{"formula": "monoclinic (P21/c) Hf0.25Zr0.75O2 with Mg on 6.25% of the cation sites and compensating vacancies on 3.12% of the O sites", "case": "stress-free, one quasi-random Zr23Hf7Mg2O62 cell", "xc": "r2SCAN+rVV10", "density ρ [g cm⁻³]": 6.555, "effective polar phonon frequency ω_eff [1/cm]": 349}
{"formula": "polar orthorhombic (Pca21) HfO2 with Al on 3.12% of the cation sites and P on 3.12% of the cation sites", "case": "stress-free, one quasi-random Hf30AlPO64 cell", "xc": "r2SCAN+rVV10", "remark": "a more distorted form of the stress-free polar phase is lower", "density ρ [g cm⁻³]": 10.089, "effective polar phonon frequency ω_eff [1/cm]": 301}
{"formula": "ZrO2 (polar orthorhombic, No. 29) doped with La and V on 9.38% and 9.38% of the cation sites respectively", "case": "unstressed, disorder represented by a single Zr26La3V3O64 quasirandom cell", "xc": "r2SCAN+rVV10", "remark": "the polar phase is strongly distorted", "density ρ [g cm⁻³]": 5.856, "effective polar phonon frequency ω_eff [1/cm]": 257}
{"formula": "Sc-substituted polar orthorhombic ZrO2 with Sc on 12.5% of cation sites and 3.12% of the O sites vacant to compensate it", "case": "(111) film, biaxial strain ε = 0%, one quasi-random cation arrangement in a Zr28Sc4O62 cell", "xc": "r2SCAN+rVV10", "remark": "the polar phase is strongly distorted", "density ρ [g cm⁻³]": 5.714, "effective polar phonon frequency ω_eff [1/cm]": 260}